First-principles data

crystal, space group, method, remark, energy relative to the composition-weighted average of PbO₂ and GeO₂ in their P42/mnm forms [meV per atom]
PbGeO₄, "I4₁md, no. 109", DFT-PBE, doubtful: the cell and its end members may not have kept one structure, 88.34